First-principles data

crystal  symmetry  theory  result
SrCe2PN5  I4/mcm  DFT-r2SCAN  ab-plane hole mass 0.65 m_e; hole mass parallel to the c-axis 0.53 m_e
RaYAuSe3  Cmcm  r²SCAN+rVV10  atomic volume 27.3 Å³ per atom
CsNiUTe3  Cmcm  r²SCAN+rVV10  nearest-neighbour Ni–Te distance 2.58 Å; nearest-neighbour U–Te distance 3.00 Å; nearest-neighbour Cs–Te distance 3.77 Å
Ce2Ge3O9  P-1  DFT-HSE06  calculated energy band gap 2.89 eV
Mg8Rh2In  C2/m  DFT-r2SCAN  unscreened intraband plasma energy 4.70 eV; smallest principal Drude plasma energy ħω_p 4.28 eV; lowest plasmon energy 10.67 eV; −ε_1/ε_2 at 633 nm 0.86; opaque-surface solar absorptance α_sol 28 %; T_vis of a 10 nm film 24 %
CsRb2PbBr5  Immm  r²SCAN+rVV10  average volume of cesium atoms by Bader partitioning 44.4 Å³; average volume of rubidium atoms by Bader partitioning 29.8 Å³; average volume of lead atoms by Bader partitioning 23.6 Å³; average volume of bromine atoms by Bader partitioning 44.7 Å³
La3SiBr3  I4132  r²SCAN+rVV10  optical reflectivity R at 450 nm 22 %; optical reflectivity R at 550 nm 20 %; optical reflectivity R at 633 nm 17 %; optical reflectivity R at 650 nm 17 %
LiSr2PuO6  P21/c  r²SCAN+U  E_above_hull 0.0 meV/atom; mass per unit volume 6.41 g/cc